Pd3Ag3Zn2Al4 (P-3m1)
functional: revTPSS
volume per atom: 15 Å³/atom

Tl2CaCdF6 (P4/mmm)
functional: r2SCAN+rVV10
volume per atom: 17 Å³/atom

RhAl (Pm-3m), spin polarization neglected
functional: r2SCAN
volume per atom: 14 Å³/atom

Mg3VRh4 (Im-3m)
functional: r2SCAN
net magnetization: 0.0 μB per atom

ordered In0.5Al0.5Cl2 (Pnma)
functional: a search for other structures (HSEsol, from learned potentials' guesses)
energy of the lowest competing structure found in a search relative to this crystal: -6 meV atom⁻¹

In2Ga4O9 (P-3c1)
functional: the study of doping limits (r2SCAN, against HSE06's band edges)
n-type pinning energy below the CBM: -0.87 eV
p-type Fermi level limit above Ev: 1.29 eV

NbW (Pm-3m)
functional: r2SCAN
calculated band gap: 0.0 eV

Mg2Be2Te3Se (C2)
functional: HSE06
calculated band gap: 2.8 eV

CuAg17Zn12Al6 (Pm)
functional: PBEsol
E_f: -0.1 eV/atom

ordered Zn2Be3Ge1.5Si3.5N10 (Pc)
functional: HSE06
calculated minimum direct band gap: 5.57 eV
calculated density: 4.48 g cm⁻³
E_compound − E_competing phases: 41 meV atom⁻¹

Na9Al7O14 (P-3m1)
functional: r2SCAN
net magnetization: 0.0 μB per atom

Ni3CoO4 (Cmmm)
functional: r2SCAN+U
E_f: -1.2 eV/atom

ordered Ba0.5Sr0.5O2 (P21/m)
functional: r2SCAN+rVV10
E_f: -2.1 eV/atom

K2VSbS5 (Pnma)
functional: r2SCAN+rVV10
G: 9 GPa
elastic modulus (E): 22 GPa

CsPS4 (C2221)
functional: HSE06
calculated band gap: 3.5 eV

Na16Hg3Te8 (R-3m)
functional: G0W0 with spin-orbit coupling
calculated band gap: 2.2 eV